{"compound": "Cl/Si(111) at −1% strain", "method": "VASP (PBE)", "remark": "counted from the hydrogen-terminated face", "added surface stress [N/m]": -0.386}
{"compound": "P on Ge(111) at +0.5% strain", "method": "VASP (PBE)", "remark": "counted from the hydrogen-terminated face", "added surface stress [N/m]": 4.35}